C2H6 adsorbed on fluorinated rutile TiO2(110) with 5.2 terminal and 5.2 bridging F per nm², molecularly adsorbed at 0.87 per nm² | r²SCAN+rVV10 (remark: the surface is metastable, as it has a lower form) | net QTAIM charge of the adsorbate: 0.02 e | shift in the local vacuum level above the surface upon adsorption: -0.07 eV
HfCp2Me2 adsorbed on bare TiN(100), coverage 0.86 per nm², intact | r²SCAN+rVV10 (remark: the program warned about an electronic state) | net QTAIM charge of the adsorbate: -0.06 e | Δφ upon adsorption: -0.77 eV